DFT results

Calculations on melt-quenched TaN thin film on bcc W(110) (layer of 44 atoms per nm², mean of 2 samples, 114 Å² surface cell) with r2SCAN (remark: not checked against measurements; a learned potential made the layer) yield a k∥-conserving fraction of electron reflection of 0.32 and an interband reflection fraction for electrons of 0.39. With r2SCAN, we obtain for D513 Cu2Al3(11-20) with one adsorbed C atom per cell (142 Å² surface cell) (remark: not checked against measurements; a wider cell would probably scatter more) a k∥-conserving fraction of electron reflection of 0.67 and an interband reflection fraction for electrons of 0.15. With r2SCAN, we obtain for H-adsorbed RhSi(010) surface in the MnP structure, 1 H atom per cell (142 Å² surface cell) (remark: not checked against measurements) a k∥-conserving fraction of electron reflection of 0.93 and an interband reflection fraction for electrons of 0.33. Calculations on fcc Ir(100) with a single Cl adatom per supercell (118 Å² surface cell) with r2SCAN (remark: not checked against measurements) yield a k∥-conserving fraction of electron reflection of 0.84 and an interband reflection fraction for electrons of 0.21. With r2SCAN, we obtain for C-adsorbed hcp Ru(10$\bar{1}$0) surface with one C adatom per surface cell (cut with its top layer 0.78 Å above the next, 92 Å² surface cell) (remark: not checked against measurements) a k∥-conserving fraction of electron reflection of 0.63 and an interband reflection fraction for electrons of 0.57. Calculations on hcp Ru(0001) under a thin melt-quenched SiC layer (layer of 43 atoms per nm², mean of 2 samples, 101 Å² surface cell) with r2SCAN (remark: not checked against measurements; a learned potential made the layer) yield a k∥-conserving fraction of electron reflection of 0.43 and an interband reflection fraction for electrons of 0.46. With r2SCAN, we obtain for L12 Al3Li(111) under a thin melt-quenched TiN layer (layer of 43 atoms per nm², mean of 2 samples, 111 Å² surface cell) (remark: not checked against measurements; a learned potential made the layer; so thin a layer can crystallize, which makes the result depend on the cell) a k∥-conserving fraction of electron reflection of 0.38 and an interband reflection fraction for electrons of 0.51. Calculations on fcc Rh(110) with a single O adatom per supercell (123 Å² surface cell) with r2SCAN (remark: not checked against measurements) yield a k∥-conserving fraction of electron reflection of 0.78 and an interband reflection fraction for electrons of 0.32. Calculations on L10 TiAl(111) with 8.1 O atoms per nm², deposited at random and annealed (mean of 2 samples, 111 Å² surface cell) with r2SCAN (remark: not checked against measurements) yield a k∥-conserving fraction of electron reflection of 0.38 and an interband reflection fraction for electrons of 0.08. Calculations on fcc Cu(110) with one adsorbed Cu atom per cell (108 Å² surface cell) with r2SCAN (remark: not checked against measurements) yield a k∥-conserving fraction of electron reflection of 0.85 and an interband reflection fraction for electrons of 0.00. Calculations on fcc Al(111) with one adsorbed Ti atom per cell (111 Å² surface cell) with r2SCAN (remark: not checked against measurements) yield a k∥-conserving fraction of electron reflection of 0.62 and an interband reflection fraction for electrons of 0.05. Calculations on bcc W(100) with 3.7 O atoms per nm², deposited at random and annealed (mean of 2 samples, 161 Å² surface cell) with r2SCAN (remark: not checked against measurements; the bare face reconstructs in this cell) yield a k∥-conserving fraction of electron reflection of 0.48 and an interband reflection fraction for electrons of 0.39.